First-principles data

Q: What does r2SCAN+rVV10 give for the band of the rock of NH2 bonded to Si (2 modes per cell) at the reacting site before the step N-H* + Si(nPr)Cl3 → N-Si(nPr)Cl2* + HCl on β-Si3N4(0001) surface terminated with 6.0 NH2 and 6.0 NH per nm² (slab model with a cell area of 1.5 nm²) (remark: not checked against measurements; less sure, as it couples to atoms that were held)?
A: The IR band intensity per simulation cell (electric field along the surface normal) is 0.3 km/mol.

Q: What does rev-vdW-DF2 give for the band of the scissor of PH2 bonded to Si (one mode per cell) at the reacting site after the step PH3(g) → PH2* + H* (at the two atoms of one dimer (bare Si and bare Si)) on clean Si(001)-2×1 (2.4 nm² cell) (remark: not checked against measurements; the product may have lower forms)?
A: The IR band intensity per simulation cell (electric field along the surface normal) is 1.7 km/mol.

Task: estimate the GGA-PBEsol result for the band of the torsion of CH3 bonded to N (mixed with the skeletal bend at Hf bonded to Ge and three N; 3 modes per cell) at the reacting site after the step Ge-H* + Hf(NMe2)4 → Ge-Hf(NMe2)3* + HNMe2 on H-saturated Ge(100)-2×1 (two H per dimer, one on each Ge) (slab model with a cell area of 1.3 nm²) (remark: not checked against measurements; the product may have lower forms).
Answer: IR band intensity per simulation cell (electric field along the surface normal) 13 km/mol

Q: What does GGA-PBEsol give for the band of the O-H stretch of hydrogen-bonded OH bonded to two Al (the highest in wavenumber of 4 such; one mode per cell) at the reacting site before the step O-H* + O-MoF5* → (O)2MoF4* + HF (earlier: MoF6 binds at O-H and loses F as HF) on OH-terminated α-Al2O3(0001) with 15.3 bridging OH nm⁻² (slab model with a cell area of 1.4 nm²) (remark: not checked against measurements)?
A: The IR band intensity per simulation cell (electric field along the surface normal) is 85 km/mol.

Task: estimate the GGA-PBEsol result for the band of the twist of NH2 bonded to Hf and Si (the higher in wavenumber of 2 such; one mode per cell) at the reacting site after the step N-H* + HfCl4 → N-HfCl3* + HCl on α-cristobalite SiO2(101) with a surface NH2 density of 4.9 nm⁻² (slab model with a cell area of 1.6 nm²) (remark: not checked against measurements; one of several forms of this termination; the product may have lower forms; rough, from few k-points).
Answer: per-cell infrared absorption intensity summed over x and y in the surface plane 100 km/mol

Q: What does GGA-PBEsol give for the band of the scissor of CH2 bonded to C and S (one mode per cell) at the reacting site after the step EtSH → SEt* + H* (EtSH dissociates at a bond to H) on clean Ru(0001) (slab model with a cell area of 1.0 nm²) (remark: not checked against measurements; the product may have lower forms)?
A: The IR band intensity per simulation cell (electric field along the surface normal) is 0.6 km/mol.

Task: estimate the GGA-PBEsol result for the band of the bend of SiH bonded to three C (24 modes per cell) on 4H-SiC(0001), with one H on each top Si atom (1.0 nm² cell) (remark: not checked against measurements).
Answer: IR band intensity per simulation cell (electric field along the surface normal) 0.0 km/mol

Task: estimate the GGA-PBEsol result for the band of the antisymmetric Si-Cl stretch of Cl bonded to Si (one mode per cell) at the reacting site after the step SiH2Cl2(g) → SiHCl2* + H* (at the two atoms of one dimer (bare Si and bare Si)) on clean Si0.75Ge0.25(001)-2×1 (slab model with a cell area of 2.4 nm²) (remark: not checked against measurements; the product may have lower forms; rough, from few k-points).
Answer: per-cell infrared absorption intensity summed over x and y in the surface plane 110 km/mol

Q: What does GGA-PBEsol give for the band of the Ga-F stretch of F bonded to Ga (3 modes per cell) on GaN(0001), with three F for every four top Ga atoms (slab model with a cell area of 1.0 nm²) (remark: not checked against measurements; the slab has an unscreened polarization field; rough, from few k-points)?
A: The per-cell infrared absorption intensity summed over x and y in the surface plane is 9.2 km/mol.

Q: What does r2SCAN+rVV10 give for the band of the bend of OH bonded to three Zn (the lower in wavenumber of 2 such; one mode per cell) at the reacting site before the step O-H* + MoO2Cl2 → O-MoO2Cl* + HCl on hydroxylated wz-ZnO(0001) with 5.6 OH per nm² in bridging positions (slab model with a cell area of 1.1 nm²) (remark: not checked against measurements; the slab has an unscreened polarization field; less sure, as it couples to atoms that were held)?
A: The IR band intensity per simulation cell (electric field along the surface normal) is 0.0 km/mol.

Q: What does rev-vdW-DF2 give for the band of the bend of OH bonded to two Hf (the lower in wavenumber of 2 such; one mode per cell) at the reacting site before the step O-H* + SiMe2(NMe2)2 → O-SiMe2(NMe2)* + HNMe2 on hydroxylated m-HfO2(-111) surface (OH coverage: 2.3 nm⁻² terminal, 2.3 nm⁻² bridging) (slab model with a cell area of 1.3 nm²) (remark: not checked against measurements)?
A: The IR band intensity per simulation cell (electric field along the surface normal) is 29 km/mol.

Q: What does GGA-PBEsol give for the band of the symmetric C-H stretch of CH3 bonded to C (3 modes per cell) at the reacting site after the step N-H* + Hf(NEtMe)4 → N-Hf(NEtMe)3* + HNEtMe on (NH2 + H)/AlN(10-10) at full coverage (one NH2 atop each surface Al, one H atop each surface N) (slab model with a cell area of 0.9 nm²) (remark: not checked against measurements; the product may have lower forms; rough, from few k-points)?
A: The per-cell infrared absorption intensity summed over x and y in the surface plane is 110 km/mol.